Simulation summary

* tetragonal Ta2ZrHfSi2 (I4mm): PET-OMAD-S (machine-learned potential) (remark: without LO-TO splitting) highest Γ-point phonon frequency 352 cm^-1
* tetragonal Cd4Ba4SiGe3 (I4mm): r²SCAN (remark: without LO-TO splitting) highest Γ-point phonon frequency 205 cm^-1
* rhombohedral AuCs2I (R3m): r²SCAN (remark: without LO-TO splitting) highest Γ-point phonon frequency 68 cm^-1
* AgYS2 (I41/amd): r²SCAN+D3(BJ) (remark: without LO-TO splitting) highest Γ-point phonon frequency 299 cm^-1
* tetragonal MoWNbTa (I4/mmm), -1% biaxial strain in the (001) plane: HSE (remark: without LO-TO splitting) highest Γ-point phonon frequency 262 cm^-1
* tetragonal CdAlLa2 (P4/mmm), on the lattice of La2InCd: HSE (remark: without LO-TO splitting) highest Γ-point phonon frequency 188 cm^-1
* trigonal Y2Se3 (P-3m1): HSE12 (remark: without LO-TO splitting) highest Γ-point phonon frequency 208 cm^-1
* BaHBrCl (Pm): HISS+SOC (remark: without LO-TO splitting) highest Γ-point phonon frequency 4465 cm^-1
* tetragonal Ni2TiTaGe4 (P4mm), at 10 GPa: GGA-PBEsol (remark: without LO-TO splitting) highest Γ-point phonon frequency 311 cm^-1
* triclinic In2Si2S3O3 (P1), +2% uniaxial strain along [001]: PET-MAD-S 1.6 (machine-learned potential) (remark: without LO-TO splitting) highest Γ-point phonon frequency 836 cm^-1
* trigonal Cd4Mg2S3Se3 (P3m1), +2% biaxial strain in the (0001) plane: r²SCAN (remark: without LO-TO splitting) highest Γ-point phonon frequency 358 cm^-1
* HfPtAu2 (P4/mmm): HSE (remark: without LO-TO splitting) highest Γ-point phonon frequency 138 cm^-1
* CaYCu2Ge2 (P-3m1): PET-OMat-S (machine-learned potential) (remark: without LO-TO splitting) highest Γ-point phonon frequency 222 cm^-1
* rhombohedral ZnHg3CdTe5 (R3m): PET-OMAD-S (machine-learned potential) (remark: without LO-TO splitting) highest Γ-point phonon frequency 181 cm^-1
* orthorhombic PdSr3Ba2 (Immm): PET-OMAD-S (machine-learned potential) (remark: without LO-TO splitting) highest Γ-point phonon frequency 137 cm^-1
* LuAlO3 (R32): r²SCAN (remark: without LO-TO splitting) highest Γ-point phonon frequency 712 cm^-1